Simulation summary

Calculations on ThZr2S4 (P2/m) with r²SCAN yield an atomic volume of 22.1 Å³/atom. Calculations on LiMnTe2 (Pc) with r²SCAN yield an atomic volume of 27.6 Å³/atom. With GGA-PBE, we obtain for chalcopyrite CuBSe2 a ρ of 5.58 g/cm3 and a cohesive energy of 3.87 eV per atom. Calculations on K2AuBi (Cmcm) with r2SCAN with spin-orbit coupling yield a r2SCAN+SOC band gap of 1.12 eV. Calculations on KCoFeO4 (Cc) with r²SCAN yield a formation enthalpy of -1.52 eV per atom. With HSE06, we obtain for Na11O4N (I4/m) a computed energy gap of 1.41 eV. Calculations on MnNb4N5 (Pmm2) with r²SCAN yield a magnetization M of 0.00 μ_B/atom. Calculations on OsPTe (P2_1/c) with HSE06 yield a computed energy gap of 1.94 eV.